Computed values

1. Y3In3ZrTe8 (space group R-3m): GGA-PBEsol computed gap between filled and empty levels 0.000 eV
2. W2Rh3Zn (space group P4/mmm), (110) facet, thickness t = 7.8 Å: HSEsol (remark: doubtful: it includes the strain energy of another functional's geometry) surface energy 3.09 J/m2
3. Cu3Ga3Se2Te4 (space group C2), Ni replacing Cu (site 3 of 3), x_Ni = 8.33%: HSE computed widest gap near the Fermi level 1.185 eV, computed gap between filled and empty levels 1.185 eV, net spin moment of the cell 1 μB, largest spin moment on one atom 0.954 μB
4. Ga4NP3 (space group P3m1), neutral antisite P on the Ga sublattice (site 2 of 4), 32 atoms per supercell, pure elements as reference: PET-OMAD-S (machine-learned potential) formation energy 0.95 eV
5. Au3Ag8 (space group C2/m): r2SCAN+SOC (remark: doubtful: it includes the strain energy of another functional's geometry) formation energy -0.06 eV/atom
6. BaLa2O4 (space group Cmcm), P replacing O (next to 2 Ba and 2 La), x_P = 6.25%: HISS (remark: doubtful) computed widest gap near the Fermi level 1.695 eV
7. LiInSi2O6 pyroxene, Sb replacing Si, 1/8 substitution: GGA-PBEsol net spin moment of the cell 1 μB, largest spin moment on one atom 0.226 μB
8. La3IrIn3Sn2 (space group P31m), neutral In vacancy, 27-atom supercell: r²SCAN mean outward shift of the defect site's first shell of neighbours 0.042 Å, largest shift of a host atom 0.295 Å